{"compound": "hydroxylated wurtzite ZnO(0001), with 5.6 bridging OH per nm²", "system": "reaction OH* + EtSH → SEt* + H2O (surface group's replacement), 1.08 nm² cell", "method": "r2SCAN+rVV10", "remark": "the polar slab has an unscreened field; the saddle covers only a later part of the step", "length of the longest of 3 scissile Zn–O bonds in the TS geometry [Å]": 4.10, "lower bound on ν_imag at the transition state [cm^-1]": 136}